First-principles data

optB88-vdW//r²SCAN+rVV10 predicts that an inhibitor layer of 1,3-dimethylimidazol-2-ylidene (bound by IMe + H* → C5H9N2*) on amorphous HfO2 surface bearing 6.7 OH groups per nm² (1.19 nm² supercell) (remark: r2SCAN+rVV10 missed its lab check on layers' densities and losses; one more molecule would fit; one patch of a glass that a learned potential made) has a ΔE_rxn per added molecule, 0 → 0.8 nm⁻² of -2.07 eV and a ΔE_rxn per added molecule, 0.8 → 1.7 nm⁻² of -1.26 eV.

r²SCAN+rVV10 gives an inhibitor layer of methoxytrimethylsilane (bound by SiMe3(OMe) → SiC4H11O* + ½ H2) on clean (0001) surface of ruthenium (1.57 nm² supercell) (remark: this method missed its lab check on layers' densities and losses; a molecule has in effect broken) a ΔE_rxn per added molecule, 0.6 → 1.3 nm⁻² of -1.46 eV, a ΔE_rxn per added molecule, 1.3 → 1.9 nm⁻² of -1.47 eV, a ΔE_rxn per added molecule, 1.9 → 2.5 nm⁻² of -0.69 eV and a ΔE_rxn per added molecule, 2.5 → 3.2 nm⁻² of 1.07 eV.

BEEF-vdW on rev-vdW-DF2 geometries predicts that an ordered monolayer of the amine C8H19N (R-NH2 → RNH2*, R = octyl) on pristine (110) facet of W (remark: not checked against measurements; a small difference, which magnifies errors) has a differential reaction energy per molecule from 3.54 to 4.04 molecules/nm² (negative = favorable) of -0.4 eV and a differential reaction energy per molecule from 4.04 to 4.72 molecules/nm² (negative = favorable) of -1.8 eV.

rev-vdW-DF2 gives an ordered monolayer of the carboxylic acid C11H5F17O2 (R-COOH → RCOO* + H*, R = 1H,1H,2H,2H-perfluorodecyl, H* on a surface anion) on pristine α-Al2O3(0001) (remark: not checked against measurements; a small difference, which magnifies errors; at one density or more, a surface atom has sunk, which raises the work function, and another form may be as low) a differential reaction energy per molecule from 2.04 to 2.56 molecules/nm² (negative = favorable) of -2.0 eV.

optB88-vdW on rev-vdW-DF2 geometries gives an ordered monolayer of the sulfonic acid C12H26O3S (R-SO3H → RSO3* + ½ H2, R = dodecyl) on pristine (100) facet of Cu (remark: not checked against measurements; a small difference, which magnifies errors) a differential reaction energy per molecule from 3.94 to 4.51 molecules/nm² (negative = favorable) of -3.4 eV and a differential reaction energy per molecule from 4.51 to 5.26 molecules/nm² (negative = favorable) of -1.1 eV.

optB88-vdW//r²SCAN+rVV10 predicts that an inhibitor layer of 2,2,6,6-tetramethyl-3,5-heptanedione (enol) (bound by Hthd + NH2* → C11H19O2* + NH3) on amorphous Si3N4 with 4.3 NH2 and 4.3 NH per nm² (1.16 nm² cell) (remark: r2SCAN+rVV10 missed its lab check on layers' densities and losses; one patch of a glass that a learned potential made; the slab has a lower form; this layer may not form) has a ΔE_rxn per added molecule, 0 → 0.9 nm⁻² of -0.69 eV, a ΔE_rxn per added molecule, 0.9 → 1.7 nm⁻² of -0.84 eV and a ΔE_rxn per added molecule, 1.7 → 2.6 nm⁻² of 3.36 eV.

r²SCAN+rVV10 gives an inhibitor layer of ethanol (bound by EtOH → C2H5O* + ½ H2) on bare TiN(100) (1.78 nm² cell) (remark: this method missed its lab check on layers' densities and losses) a ΔE_rxn per added molecule, 0 → 0.6 nm⁻² of -1.43 eV, a ΔE_rxn per added molecule, 0.6 → 1.1 nm⁻² of -1.52 eV, a ΔE_rxn per added molecule, 1.1 → 2.2 nm⁻² of -1.56 eV, a ΔE_rxn per added molecule, 2.2 → 2.8 nm⁻² of -1.54 eV, a ΔE_rxn per added molecule, 2.8 → 3.9 nm⁻² of -1.63 eV and a ΔE_rxn per added molecule, 3.9 → 4.5 nm⁻² of -1.61 eV.

r²SCAN+rVV10 gives an inhibitor layer of methanethiol (bound by MeSH → CH3S* + ½ H2) on clean (110) surface of molybdenum (1.54 nm² supercell) (remark: this method missed its lab check on layers' densities and losses; its electronic state is in doubt) a ΔE_rxn per added molecule, 0 → 0.7 nm⁻² of -2.74 eV, a ΔE_rxn per added molecule, 0.7 → 1.3 nm⁻² of -2.67 eV, a ΔE_rxn per added molecule, 1.3 → 2.6 nm⁻² of -2.67 eV, a ΔE_rxn per added molecule, 2.6 → 3.3 nm⁻² of -2.75 eV, a ΔE_rxn per added molecule, 3.3 → 4.6 nm⁻² of -2.29 eV and a ΔE_rxn per added molecule, 4.6 → 5.2 nm⁻² of -2.19 eV.

rev-vdW-DF2 gives an ordered monolayer of the carboxylic acid C13H26O2 (R-COOH → RCOO* + H*, R = dodecyl, H* on a surface anion) on TiO2(101) (anatase, clean surface) (remark: not checked against measurements; a small difference, which magnifies errors) a differential reaction energy per molecule from 2.58 to 3.45 molecules/nm² (negative = favorable) of -2.2 eV and a differential reaction energy per molecule from 3.45 to 5.17 molecules/nm² (negative = favorable) of -2.1 eV.

optB88-vdW on rev-vdW-DF2 geometries predicts that an ordered monolayer of the thiol C2H6S (R-SH → RS* + H*, R = ethyl, H* on a surface anion) on bare Cu2O(111) (remark: not checked against measurements; a non-stoichiometric surface may be more stable; a small difference, which magnifies errors; at one density or more, the molecules pull a cation off the surface, and may etch it; at one density or more, includes a rearrangement of the surface) has a differential reaction energy per molecule from 3.23 to 4.84 molecules/nm² (negative = favorable) of -1.9 eV.

BEEF-vdW on rev-vdW-DF2 geometries predicts that an ordered monolayer of the amine C12H27N (R-NH2 → RNH2*, R = dodecyl) on pristine m-ZrO2(-111) (remark: not checked against measurements; a small difference, which magnifies errors) has a differential reaction energy per molecule from 2.25 to 4.51 molecules/nm² (negative = favorable) of -0.8 eV.

optB88-vdW on rev-vdW-DF2 geometries gives an ordered monolayer of the silanetriol C11H26O3Si (O-H* + R-Si(OH)3 → O-Si(OH)2R* + H2O, R = undecyl) on (0001)-oriented alpha-quartz SiO2 substrate with 9.7 geminal surface hydroxyls per nm² (remark: not checked against measurements; the silanes aren't cross-linked; a small difference, which magnifies errors; at one density or more, includes a rearrangement of the surface) a differential reaction energy per molecule from 3.25 to 4.87 molecules/nm² (negative = favorable) of -1.9 eV.